DFT results

RPBE//r2SCAN+rVV10 gives the reaction Ge-H* + SiH3(NiPr2) → Ge-SiH3* + HNiPr2 (ligand exchange on a hydrogen-ended surface) on Ge(111) saturated with one H on every outermost Ge atom (1.25 nm² slab cell) (remark: not checked against measurements) a ΔE_ads before reaction (negative if bound) of 0.38 eV, a reaction energy from separated reactants to separated products of -0.21 eV, a ΔE_rxn from the separated reactants to the adsorbed products, prior to desorption of 0.26 eV and a desorption energy E_des (gaseous product) of -0.47 eV.

HSE06 ΔSCF on r2SCAN+rVV10 geometries predicts that a Sn atom (bonded to 4 N) of intact adsorbed Sn(NMe2)4 on (101) face of alpha-cristobalite (SiO2) bearing 4.9 fluorine atoms per square nanometer (adsorbed at an areal density of 0.61/nm²) (remark: its lab check passed, but had no case like this; its calibration, in a metal, may not carry over) has a Sn 3d5/2 BE (vs. E_vac of the adsorbate-free surface, one-point calibration to experiment) of 492.82 eV.

PBEsol ΔSCF on r2SCAN+rVV10 geometries predicts that a C atom (in C3H9Si; bonded to 3 H and Si; one of 3 alike) of reacted SiMe3Cl (split into C3H9Si (on O) and Cl (on Pt)) on (111) surface of platinum with 25% of its fcc hollows occupied by oxygen in a 2×2 superstructure (adsorbed at an areal density of 0.94/nm²) (remark: not checked against measurements; other products may be lower) has a BE(C 1s) + Φ(adsorbate-free surface) − BE(C 1s, C bonded to 3 H and Si in SiMe3Cl gas) of -1.11 eV.

r2SCAN gives ZnO (zinc monoxide) in P63mc, no. 186 (WZ, isotropic in-plane tensile strain in (10-10), out-of-plane σ_zz = 0) (remark: past the first instability in r2SCAN) an out-of-plane strain at 14% biaxial strain of -13.9 %, an out-of-plane strain at 15% biaxial strain of -14.9 % and an out-of-plane strain at 16% biaxial strain of -14.1 %.

r2SCAN on HSE06 geometries gives C_N–O_N in sinoite (disilicon dinitride oxide) (+1 charge state, S = 1/2, symmetry close to C1) a N↑ − N↓ summed over all C atoms of 0.79 electrons, a N↑ − N↓ summed over all N atoms of 0.10 electrons, a N↑ − N↓ summed over all O atoms of 0.07 electrons and a N↑ − N↓ summed over all Si atoms of 0.04 electrons.

rev-vdW-DF2 gives a parallel bilayer of GaSe-type AlSe on HfSe2 in AbC BccB stacking (sites lettered from the bottom, anions in capitals, strained to a common lattice) (remark: not checked against measurements) a calculated bandgap energy of 0.5 eV.

r2SCAN+rVV10 gives isolated W_ad on Mo(110) (biaxial tension, ε = 1.5%) (remark: this method missed its lab check on metal adatoms) an E_ads (vs. isolated atom, negative = bound) of -6.542 eV.

r2SCAN+rVV10 gives N2 on fluorinated anatase TiO2(101) (5.2 terminal and 5.2 bridging F per nm²) (molecular adsorbate, areal density 0.86 nm⁻²) a shortest non-bonded adsorbate N to surface Ti distance of 3.82 Å and a largest change in N-N bond length on adsorption of 0.000 Å.

LDA gives La-doped polar orthorhombic HfO2 (Pca2₁) with La on 6.25% of cation sites and charge-compensating vacancies on 1.56% of O sites ((001)-oriented film at +1% biaxial strain, single Hf30La2O63 special quasirandom structure, lowest unconstrained polarization-switching path found for 32 formula units) (remark: not checked against measurements) a barrier height for polarization switching of 34.5 meV per formula unit.

PBEsol on HSE06 geometries gives Mg_Hf–W_Hf in monoclinic hafnium(IV) oxide in P21/c, no. 14 (charge +1, spin 1/2, about C1 symmetry, nucleus: Hf with 7 O at 2.04 to 2.24 Å, 2.24 Å from the atom with the most spin) (remark: this charge is never the stable one) a site spin magnetisation (Voronoi-cell integration) of -0.010 electrons.

r2SCAN molecular dynamics gives the recoil ejection of O from the surface of pristine MgO(100) (O recoil at polar 50° from the outward normal, random open azimuth, O outermost with 5 bonds to surface Mg atoms, 1.41 nm² slab cell, 0 K) (remark: not checked against measurements; it probably has to squeeze past another atom) a minimum recoil kinetic energy needed to escape the surface of 13.2 eV and an E_th(recoil)/E_removal(frozen atoms) of 1.39.

r2SCAN predicts that hydrogen interstitial defect in amorphous In-Ga-Mg oxide of metal composition In:Ga:Mg = 1:1:1 (-1 charge, hydroxyl H on an O linked to Mg at 1.99 Å and In at 2.23, 2.26 Å, next O at 1.7 Å from H) (remark: a learned potential made the glass; this method's wavenumbers just missed their lab check) has a harmonic ν(O-H) of 3068 cm⁻¹, an O-H bond length of 0.996 Å and a q_Bader(H) of 0.63 e.

BEEF-vdW on rev-vdW-DF2 geometries predicts that an ordered monolayer of the phosphonic acid C7H9O3P (R-PO(OH)2 → RPO3H* + ½ H2, R = benzyl) on bare Al(111) surface (4.84 molecules per square nanometre, with 2 in the computational cell) (remark: this kind of calculation missed its lab check; such changes were mostly too negative; a thicker slab binds a little more weakly) has a work function change upon coating of -1.62 eV.

r2SCAN gives an O atom (bonded to 3 In; 3.12 Å from the defect) at an O vacancy holding one H (charge +1; as H on metal; the missing O was bonded to 2 In and 2 Ga; nearest metals Ga at 1.8 Å, Ga at 2.1 Å, In at 2.5 Å, In at 2.6 Å and In at 3.6 Å) in In-Ga-Zn oxide (amorphous, 3:2:1 metal atomic ratio) (remark: not checked against measurements; a learned potential made the glass; without the cell's charged background, about 0.2 eV higher per unit of positive charge; with the core hole its sign may differ) an initial-state oxygen 1s core-electron binding energy minus its mean value in the film without defects of -0.07 eV and a change in the atom's initial-state O 1s binding energy on introducing the defect of 0.14 eV.

r2SCAN+rVV10 + harmonic transition-state theory on rescaled r2SCAN geometries and vibrations gives O migration by the interstitial mechanism in V2AlC in P63/mmc (in the fastest direction, within the (001) plane) (remark: not checked against measurements; one saddle of the network is mostly a move of host atoms, with an assumed prefactor) a log₁₀ D (D in m²/s) at 100 °C of -35.2, a log₁₀ D (D in m²/s) at 400 °C of -22.2, a log₁₀ D (D in m²/s) at 800 °C of -16.1, a diffusion activation energy Q (from the slope of the Arrhenius plot at 400 °C) of 2.17 eV and a log₁₀ of the diffusivity prefactor in m²/s at 400 °C of -6.0.

PBEsol ΔSCF on HSE06+D3(BJ) geometries predicts that an O atom (bonded to 1 H at 0.96 Å and 2 Hf at 2.13 to 2.14 Å; 3.3 Å from the defect's centre; 1.5 Å into the amorphous HfO2 from the interface) at interstitial H (charge +1; 1.7 Å into the amorphous HfO2 from the interface) in a stack of amorphous HfO2 on monolayer WSe2 (remark: atoms' shifts narrowly missed their lab check; one small model of the interface; includes a wider rearrangement of the stack) has a ΔBE (O 1s, same atom, with defect minus without) of 0.30 eV, an O 1s core-level shift in the initial-state approximation, with respect to the same atom in the absence of the defect of 0.33 eV and an O 1s chemical shift due to final-state effects, relative to the same atom in the defect-free system of -0.03 eV.